DFT results

When a P_i center in GeAsSe [Pnna] is calculated with DD-RSH-CAM, the distance from the P atom to its nearest neighbour, As (charge +1) is 2.33 Å, the distance from the P atom to its nearest neighbour, Se (charge 0) is 2.24 Å and the distance from the P atom to its nearest neighbour, Se (charge -1) is 2.22 Å. We ran DD-RSH-CAM on a P_Te center in monoclinic diarsenic tritelluride (at the 4i position with 3 As nearest neighbours at 2.80 Å on average) and found that its distance from the P atom to its nearest neighbour, As (charge -1) is 2.38 Å and its displacement of the P atom from the lattice site (charge -1) is 0.28 Å.